DFT results

At the rev-vdW-DF2//r2SCAN+rVV10 level, Si2H6 adsorbed on dried amorphous SiO2, with strained, exposed Si and 1.4 free OH per nm² (1.45 nm² cell) (remark: not checked against measurements; a lower, reacted state exists; one patch of a glass that a learned potential made; the slab has a lower form) shows an E_ads of the molecule (negative = bound) of -0.48 eV. According to optB88-vdW//r2SCAN+rVV10, tricarbonyl(trimethylenemethane)ruthenium adsorbed on a full inhibitor layer of trimethoxy(propyl)silane (bound by Si(nPr)(OMe)3 → SiC5H13O2* + CH2O* + ½ H2; 2.0 per nm²) on bare W(110) slab (1.48 nm² cell) (remark: not checked against measurements) has an E_ads of the molecule (negative = bound) of -0.85 eV. At the optB88-vdW//r2SCAN+rVV10 level, MoCl5 adsorbed on a full inhibitor layer of hexanethiol (bound by HexSH → C6H13S* + ½ H2; 5.6 per nm²) on clean (100)-oriented TiN surface (1.78 nm² cell) (remark: not checked against measurements; the adsorbed precursor is ionized, so this holds only at about one per cell) shows an E_ads of the molecule (negative = bound) of -0.88 eV. According to HSE06-D3(BJ)//r2SCAN+rVV10, bis(ethylcyclopentadienyl)ruthenium adsorbed on a full inhibitor layer of benzotriazole (bound by benzotriazole + NH2* → C6H4N3* + NH3; 3.4 per nm²) on NH₂/NH-terminated amorphous Si₃N₄ (4.3 NH₂/nm², 4.3 NH/nm²) (1.16 nm² cell) (remark: not checked against measurements; one patch of a glass that a learned potential made; the slab has a lower form) has an E_ads of the molecule (negative = bound) of -0.74 eV. According to ωB97M-V//r2SCAN+rVV10, benzotriazole adsorbed on amorphous HfO2 with 6.7 OH per nm² (1.19 nm² cell) (remark: not checked against measurements; one patch of a glass that a learned potential made) has an E_ads of the molecule (negative = bound) of -1.63 eV. At the optB88-vdW//r2SCAN+rVV10 level, (cyclopentadienyl)tris(dimethylamido)hafnium adsorbed on a full inhibitor layer of ethanol (bound by EtOH → C2H5O* + ½ H2; 5.7 per nm²), less one molecule per cell, on bare Ru(0001) (1.57 nm² cell) (remark: not checked against measurements) shows an E_ads of the molecule (negative = bound) of -0.86 eV. At the rev-vdW-DF2//r2SCAN+rVV10 level, triethylaluminium adsorbed on bare Cu(111) slab (0.88 nm² cell) (remark: this method missed its lab check on desorption; crowded by its periodic images) shows an E_ads of the molecule (negative = bound) of -1.02 eV.